Calculated properties

Al<sub>3</sub>N<sub>4</sub>Y (#8), substitutional K on the Al site (K<sub>Al</sub>), ordered alloy, Wyckoff position 2a, coordinated by 4 N at an average distance of 1.95 Å
functional: r²SCAN
remark: this charge state isn't settled
closest potassium–nitrogen distance, charge state +4: 2.54 angstrom
K displacement from the ideal lattice site, charge state +4: 1.80 angstrom
closest potassium–nitrogen distance, charge state +3: 2.47 angstrom
K displacement from the ideal lattice site, charge state +3: 1.77 angstrom
closest potassium–nitrogen distance, charge state -1: 2.43 angstrom
K displacement from the ideal lattice site, charge state -1: 0.20 angstrom